Computed values

LDA gives a neutral Sn-on-Si antisite defect in C<sub>4</sub>SiSn<sub>3</sub> in P-43m, #215 (supercell of 32 atoms) a mean outward NN displacement Δr around the defect of 0.227 angstrom and a largest displacement of a host atom of 0.227 angstrom.
r2SCAN predicts that a neutral P vacancy defect (site 1 of 3) in Al<sub>2</sub>AsP in Cm, #8 (supercell of 36 atoms) has a mean outward NN displacement Δr around the defect of -0.159 angstrom and a largest displacement of a host atom of 0.410 angstrom.
PBE predicts that a neutral As vacancy in CuPt-ordered In2PAs in R3m (28-atom cell) has a mean outward NN displacement Δr around the defect of -0.223 angstrom and a largest displacement of a host atom of 0.466 angstrom.
PBE gives a neutral O vacancy defect (3-fold site) in O<sub>2</sub>Ti in Pnma, #62 (supercell of 24 atoms) a mean outward NN displacement Δr around the defect of 0.007 angstrom and a largest displacement of a host atom of 0.335 angstrom.
LDA predicts that a neutral Al vacancy defect in wurtzite AlN in P6<sub>3</sub>mc, #186 (supercell of 36 atoms) has a mean outward NN displacement Δr around the defect of 0.189 angstrom and a largest displacement of a host atom of 0.217 angstrom.
PBEsol predicts that a neutral Cl vacancy defect in BrClLi<sub>2</sub> in P3m1, #156 (supercell of 36 atoms) has a mean outward NN displacement Δr around the defect of -0.038 angstrom and a largest displacement of a host atom of 0.144 angstrom.
r2SCAN predicts that a neutral Sn vacancy defect in CdSeSnTe in R3m, #160 (supercell of 28 atoms) has a mean outward NN displacement Δr around the defect of 0.045 angstrom and a largest displacement of a host atom of 0.161 angstrom.
PBEsol predicts that a neutral Mg vacancy (site 3 of 3) in Mg3Zn5O8 in P3m1 (48-atom cell) has a mean outward NN displacement Δr around the defect of 0.235 angstrom and a largest displacement of a host atom of 0.295 angstrom.
PBEsol gives a neutral Ni-on-P antisite in NiSi3P4 in I-42m (32-atom cell) a mean outward NN displacement Δr around the defect of -0.038 angstrom and a largest displacement of a host atom of 0.479 angstrom.
PBE gives a neutral Zr vacancy defect in PbFCl-type OSZr (supercell of 48 atoms) a mean outward NN displacement Δr around the defect of 0.116 angstrom and a largest displacement of a host atom of 0.593 angstrom.
PBE gives a neutral Ta vacancy defect in CN<sub>2</sub>Ta<sub>6</sub> in P-31m, #162 (supercell of 27 atoms) a mean outward NN displacement Δr around the defect of -0.012 angstrom and a largest displacement of a host atom of 0.148 angstrom.
PBEsol predicts that a neutral S vacancy defect (next to 4 Zn) in MgS<sub>3</sub>Zn<sub>2</sub> in P3m1, #156 (supercell of 24 atoms) has a mean outward NN displacement Δr around the defect of -0.196 angstrom and a largest displacement of a host atom of 0.620 angstrom.
PBEsol gives a neutral Si-on-Hf antisite defect (site 1 of 2) in Hf<sub>2</sub>N<sub>8</sub>Si<sub>3</sub>Zr in P1, #1 (supercell of 28 atoms) a mean outward NN displacement Δr around the defect of -0.223 angstrom and a largest displacement of a host atom of 0.367 angstrom.
PBE gives a neutral N vacancy defect in HfN<sub>2</sub>Ti in P-6m2, #187 (supercell of 36 atoms) a mean outward NN displacement Δr around the defect of 0.041 angstrom and a largest displacement of a host atom of 0.129 angstrom.
r2SCAN predicts that a neutral Cd-on-As antisite (4-fold site) in BaSrCd4As4 in P-3m1 (30-atom cell) has a mean outward NN displacement Δr around the defect of 0.045 angstrom and a largest displacement of a host atom of 0.095 angstrom.
PBE+D3(BJ) gives a neutral Ga vacancy in β-GaSe in P63/mmc (32-atom cell) a mean outward NN displacement Δr around the defect of -0.635 angstrom and a largest displacement of a host atom of 1.673 angstrom.